First-principles data

Crystal & Case & Functional & Remark & per-cell infrared absorption intensity for light polarized normal to the surface [km/mol] \\
\hline
(101) surface of α-cristobalite SiO$_{2}$ with 4.9 Q³ silanols/nm² & band of the antisymmetric Ti-Cl stretch of Cl bonded to Ti (mixed with the bend of OH bonded to Hf and Ti; Hf-O stretch of OH bonded to Hf and Ti; the higher in wavenumber of 2 such; one mode per cell) at the reacting site after the step Hf-O-H* + TiCl4 → Hf-O-TiCl3* + HCl (earlier: HfCl4 binds at O-H and loses Cl as HCl, then H2O replaces the grafted group's Cl with OH, releasing HCl (three times)), 1.6 nm² per periodic cell & r²SCAN+rVV10 & not checked against measurements; the product may have lower forms & 150 \\